Within ωB97X-D3(BJ), the protonolysis reaction ScBr3 + (CH3)3CNH2 → Sc((CH3)3CNH)Br2 + HBr in the gas phase is found to have a length of the new scandium–nitrogen bond in the first reaction product of 1.93 Å, a Mayer's bond order for the new scandium-nitrogen bond in the first-listed product of 1.03, a Hirshfeld charge of Sc in the first product of 0.52 e, a d(H–Br) of the new bond in the second product of 1.42 Å and a Mayer's bond order for the new hydrogen-bromine bond in the second-listed product of 0.99.
Within B3LYP-D4/C-PCM, the first transition state in the wet etching of ScN by F⁻(aq), modeled as Sc-N bond breaking in the ScCl2(H2O)-NHSc(OH)2(H2O) cluster (3 further explicit waters, etchant at 1 mol/L, a path on which the metal first binds the new group; at this point: Sc-F forms) is found to have a scandium–nitrogen separation along the bond to the leaving group of 2.166 Å, an imaginary frequency magnitude of 116 cm-1, a forming Sc–F bond distance of 2.870 Å and an angle between the forming bond and the leaving-group bond of 93 °.